First-principles data

compound; space group; system; method; remark; result; experimental value
SnPb2O4; P1; +4.5% biaxial strain in the (001) plane, other dimensions held; r²SCAN+rVV10; without LO-TO splitting; maximum zone-center phonon frequency (no LO-TO splitting) 628 cm^-1; -
Al3BP3As; #25; (001) plane strained biaxially by -1.5%; DFT-PBEsol; -; V/N 18.1 Å3/atom; -
CdCl2; R-3m; -; HSE06+D3(BJ); -; calculated VBM–CBM gap 4.99 eV; CdCl2 (phase not stated): band gap = 6.7 eV (35 K, approximate, onset of interband transition above exciton peak, reflectance)
In2Sb2S3Se3; R3m; +2% biaxial strain in the (0001) plane; r²SCAN+D3(BJ); -; min. optical phonon freq. at Γ (imag. as negative) 18.00 cm^-1; -
YNb2Ge2; I4/mmm; -; PET-OMat-S (machine-learned potential); -; heat of formation -0.61 eV atom⁻¹; -
CdBe5S4Te2; #156; -; SevenNet-0 (machine-learned potential); -; "C44 9.46 GPa; VRH Poisson's ratio 0.373; speed of sound (longitudinal, polycrystalline) 4.624 km s⁻¹; transverse wave speed cT in a polycrystalline solid 2.082 km s⁻¹; elastic Debye temperature θD 262.1 K"; -
Cu3Ge; #221; -; mBEEF; -; "density of electronic states g(E) within roughly 0.2 eV on either side of the Fermi level 0.305 states/eV per atom; ⟨vF⟩ 10.20 10⁵ m/s"; -
CaYCo2Ge2; #12; -; DFT-HSE06; -; density of electronic states g(E) within roughly 0.4 eV on either side of the Fermi level 0.578 states/eV per atom; -
Ge2N2O; #44; (001) plane strained biaxially by -0.8%; PBEsol on HSE06 bands + spin-orbit coupling; -; "mean mobility of electrons over crystal directions at 300 K 212.2 cm²/Vs; electron mobility at 300 K averaged over directions in the strained plane 208.1 cm²/Vs; mobility of electrons along the normal to the strained plane at T = 300 K 220.4 cm²/Vs"; -
BeZnSi2Sb4; #82; -; DFT-PBEsol; -; elastic Debye temperature θD 302.2 K; -
VMoIrAu; #47; -; HSEsol; without LO-TO splitting; maximum zone-center phonon frequency (no LO-TO splitting) 229 cm^-1; -
Ti2ZrS5Se; #156; -; optB88-vdW; -; density of electronic states g(E) within roughly 0.2 eV on either side of the Fermi level 0.167 states/eV per atom; -